First-principles data

Within r2SCAN meta-GGA, an In atom (bonded to 6 O; 3.30 Å from the defect) at interstitial H (charge +1; as a hydroxyl; nearest metals In at 2.5 Å, In at 2.6 Å, In at 2.7 Å, In at 2.7 Å and Ga at 3.2 Å) in amorphous ternary oxide containing indium and gallium in a mole ratio of 2 to 1 (remark: not checked against measurements; a learned potential made the glass; without the cell's charged background, about 0.2 eV higher per unit of positive charge; with the core hole its sign may differ) is found to have an initial-state In 1s binding-energy shift (relative to its element's mean in the defect-free film) of 0.47 eV and an initial-state In 1s binding-energy shift (relative to the same atom without the defect) of 0.09 eV.